Computed values

HfSiO4 (I41/amd), B migration by the interstitial mechanism, zircon-type, charge -1 by r2SCAN meta-GGA → migration barrier (along [0 1 0]) 1.32 eV, upper bound on the migration barrier (in all three dimensions) 1.39 eV
ordered zinc-blende InGaAs2, Ar_i migration, q=0 by HSE06 hybrid DFT (remark: In r2SCAN, at the highest saddle, a mostly filled level lies 0.19 eV above the host's conduction edge, so with that method's gap the defect may not hold this charge there) → migration barrier (within the (0 0 1) plane) 0.87 eV
thallium tantalum sulfide (Tl3TaS4) (I-43m, no. 217), Tl diffusion via vacancies, ion charge: 1, path: the easiest by r2SCAN+rVV10 on a learned potential's paths → migration barrier 0.15 eV
monoclinic ZrO2, diffusion of O-site S via O vacancies, q=0 by r2SCAN meta-GGA (remark: In HSE06, in the smaller cell, the end of a hop relaxed to below the form that HSE06's barrier counts from, so that barrier may be too low by about 0.1 eV) → migration barrier (along [0 1 0]) 2.50 eV, upper bound on the migration barrier (within the (1 0 0) plane) 2.56 eV, upper bound on the migration barrier (in all three dimensions) 2.88 eV
aluminum arsenide (AlAs), Sb_i migration, q=-1 by HSE06 hybrid DFT (remark: In r2SCAN a form with the displaced host atom further from the guest, or the host further rearranged, lies up to 0.6 eV below the lowest compact form) → migration barrier (in all three dimensions) 0.74 eV
Sm2O2(CN2) (P-3m1, no. 164), Sm diffusion via vacancies, ion charge: 3, path: the easiest by HSE06 on a learned potential's paths → migration barrier 2.81 eV
Y3Al5O12 garnet, Y diffusion via vacancies, ion charge: 3, path: the easiest by HSE06 on a learned potential's paths → migration barrier 2.87 eV
gallium niobium oxide (GaNbO4) (C2/m, no. 12), Ga diffusion via vacancies, ion charge: 3, path: the easiest by HSE06 on a learned potential's paths → migration barrier 1.48 eV
Ge (Fd-3m), Au migration by the interstitial mechanism, diamond-cubic, charge +1 by HSE06 hybrid DFT → migration barrier (in all three dimensions) 0.15 eV
fluorite-type CoSi2, H_i migration by r2SCAN meta-GGA → migration barrier (in all three dimensions) 0.20 eV
hexagonal ZnTiO3, Zn_i migration, ion charge: 2, path: the easiest by HSE06 on a learned potential's paths → migration barrier 1.25 eV
α-quartz GeO2, diffusion of O-site F via O vacancies, q=+1 by r2SCAN meta-GGA (remark: this method missed its lab check) → migration barrier (in all three dimensions) 3.37 eV
In2O3 (Ia-3), S migration by the vacancy mechanism, bixbyite, on O's site, paired with a vacancy of O, charge +2 by HSE06 hybrid DFT → migration barrier (in all three dimensions) 2.31 eV, top of the highest hop in which the guest moves 2.19 eV
β-Ga2O3, diffusion of O-site N via O vacancies, q=-1 by r2SCAN meta-GGA (remark: this method missed its lab check) → migration barrier (along [0 1 0]) 3.91 eV
polar orthorhombic HfO2, Co_i migration, q=0, unpaired electrons: 1 by r2SCAN meta-GGA (remark: this method missed its lab check) → migration barrier (along [0 0 1]) 1.56 eV
Pd16S7 (I-43m), S migration by the interstitial mechanism, path: the easiest by r2SCAN on a learned potential's paths → migration barrier 0.68 eV
4H-SiC, diffusion of C-site B via C vacancies, q=+1 by HSE06 hybrid DFT (remark: this method missed its lab check) → migration barrier (within the (0 0 1) plane) 5.26 eV
rhombohedral LaAlO3, B_i migration, q=+3 by RPA+ on HSE06's orbitals (remark: this method missed its lab check) → migration barrier (within the (0 0 1) plane) 1.66 eV
rhombohedral YOF, Na_i migration, q=+1 by r2SCAN meta-GGA → migration barrier (within the (0 0 1) plane) 3.35 eV, upper bound on the migration barrier (in all three dimensions) 3.49 eV
zinc oxide (ZnO), As_i migration, q=+3 by r2SCAN meta-GGA (remark: In r2SCAN a form with the displaced host atom further from the guest, or the host further rearranged, lies up to 0.4 eV below the lowest compact form) → migration barrier (within the (0 0 1) plane) 0.90 eV, upper bound on the migration barrier (in all three dimensions) 1.13 eV
zircon-type ZrSiO4, Sb_i migration, q=-1 by HSE06 hybrid DFT → migration barrier (along [0 0 1]) 0.38 eV
zinc selenide (ZnSe), diffusion of Zn-site Li via Zn vacancies, q=-3 by HSE06 hybrid DFT (remark: The guest and the vacancy have formal charges of one sign, so they may repel, and be kept together only by the definition) → migration barrier (in all three dimensions) 1.18 eV, top of the highest hop in which the guest moves 0.51 eV
gallium nitride (GaN), Co_i migration, q=+2, unpaired electrons: 3 by r2SCAN meta-GGA → migration barrier (within the (0 0 1) plane) 1.19 eV, upper bound on the migration barrier (in all three dimensions) 1.39 eV
CaF2 (Fm-3m), Si migration by the interstitial mechanism, fluorite-type, charge 0 by r2SCAN meta-GGA → migration barrier (in all three dimensions) 0.36 eV
β-PbO (Pbcm), Pb migration by the vacancy mechanism, charge: 2, path: the easiest by HSE06 on a learned potential's paths → migration barrier 0.46 eV
anatase TiO2, O diffusion via vacancies, q=+2 by r2SCAN meta-GGA (remark: not checked against measurements) → migration barrier (one hop, over the second shortest distance, 2.79 Å) 1.37 eV
bixbyite Sc2O3, Cu_i migration, q=+2, unpaired electrons: 1 by r2SCAN meta-GGA → migration barrier (in all three dimensions) 0.68 eV
rhombohedral LiTaO3, H_i migration, q=+1 by r2SCAN meta-GGA (remark: this method missed its lab check) → migration barrier (along [1 -1 -1]) 0.54 eV
bixbyite Y2O3, N_i migration, q=-3 by r2SCAN meta-GGA (remark: In r2SCAN a form with the displaced host atom further from the guest, or the host further rearranged, lies up to 0.3 eV below the lowest compact form) → migration barrier (in all three dimensions) 2.09 eV
indium phosphide (InP), Hf_i migration, q=+4 by RPA+ on r2SCAN's orbitals → migration barrier (in all three dimensions) 2.50 eV
GaP, As migration by the interstitial mechanism, zinc-blende, charge +1 by r2SCAN meta-GGA → migration barrier (in all three dimensions) 0.85 eV
zinc-blende BAs, diffusion of B-site Be via B vacancies, q=-4 by r2SCAN meta-GGA (remark: The guest and the vacancy have formal charges of one sign, so they may repel, and be kept together only by the definition; In r2SCAN a form with the empty site further from the guest, or the host further rearranged, lies up to 0.3 eV below the lowest compact form; The r2SCAN search in 216 sites also met a path whose top is at only about 3.1 eV) → migration barrier (in all three dimensions) 3.58 eV, top of the highest hop in which the guest moves 1.90 eV